Simulation summary

Calculations on Na2NpTi2S6 in C2/m with r2SCAN yield a Np 6d orbital occupancy per atom of 2.3, a Np 5f orbital occupancy per atom of 4.0, a centre of gravity of the occupied Np 5f states with respect to the Fermi energy of -1.20 eV, a Ti 3d orbital occupancy per atom of 2.6, a centre of gravity of the occupied Ti 3d states with respect to the Fermi energy of -2.95 eV and a S 3p orbital occupancy per atom of 4.7.
With r2SCAN, we obtain for Mg$_2$YLa$_6$ in Fmmm a La 5d orbital occupancy per atom of 2.5, a centre of gravity of the occupied La 5d states with respect to the Fermi energy of -0.96 eV, a La 4f orbital occupancy per atom of 0.1, a centre of gravity of the occupied La 4f states with respect to the Fermi energy of -0.58 eV, an Y 4d orbital occupancy per atom of 1.9 and a centre of gravity of the occupied Y 4d states with respect to the Fermi energy of -0.92 eV.
With r2SCAN+U, we obtain for CoEuTeO$_6$ in P-31c a Eu 5d orbital occupancy per atom of 1.0, a Eu 5d-band center vs. VBM (occupied states) of -3.33 eV, a Eu 4f orbital occupancy per atom of 6.2, a Eu 4f-band center vs. VBM (occupied states) of -1.00 eV, a Co 3d orbital occupancy per atom of 7.1 and a Co 3d-band center vs. VBM (occupied states) of -2.02 eV.
Calculations on AgPtPd$_2$B in P4/mmm with r2SCAN yield a Pd 4d orbital occupancy per atom of 9.3, a centre of gravity of the occupied Pd 4d states with respect to the Fermi energy of -3.02 eV, a Pt 5d orbital occupancy per atom of 9.0, a centre of gravity of the occupied Pt 5d states with respect to the Fermi energy of -3.31 eV, an Ag 4d orbital occupancy per atom of 9.9 and a centre of gravity of the occupied Ag 4d states with respect to the Fermi energy of -3.79 eV.
Calculations on Ir$_3$Rh$_4$Mn$_2$ in C2/m with r2SCAN yield a Mn 3d orbital occupancy per atom of 5.5, a centre of gravity of the occupied Mn 3d states with respect to the Fermi energy of -2.98 eV, a Rh 4d orbital occupancy per atom of 8.2, a centre of gravity of the occupied Rh 4d states with respect to the Fermi energy of -3.08 eV, an Ir 5d orbital occupancy per atom of 7.9 and a centre of gravity of the occupied Ir 5d states with respect to the Fermi energy of -3.52 eV.
With r2SCAN, we obtain for Bi$_2$Co$_2$Zr$_5$ in Cmce a Bi 6p orbital occupancy per atom of 3.7 and a centre of gravity of the occupied Bi 6p states with respect to the Fermi energy of -2.82 eV.
With r2SCAN, we obtain for Ir$_3$MnZr$_2$Si$_4$ in P-4m2 a Zr 4d orbital occupancy per atom of 3.0, a centre of gravity of the occupied Zr 4d states with respect to the Fermi energy of -2.44 eV, a Mn 3d orbital occupancy per atom of 5.7, a centre of gravity of the occupied Mn 3d states with respect to the Fermi energy of -2.83 eV, an Ir 5d orbital occupancy per atom of 8.1 and a centre of gravity of the occupied Ir 5d states with respect to the Fermi energy of -3.65 eV.
Calculations on ScCe$_3$Tl$_3$S$_8$ in R-3m with r2SCAN+rVV10 yield a Tl 6s orbital occupancy per atom of 1.9, a centre of gravity of the occupied Tl 6s states with respect to the Fermi energy of -4.70 eV, a Tl 6p orbital occupancy per atom of 0.9, a Ce 5d orbital occupancy per atom of 1.9, a Ce 4f orbital occupancy per atom of 1.1 and a centre of gravity of the occupied Ce 4f states with respect to the Fermi energy of -0.65 eV.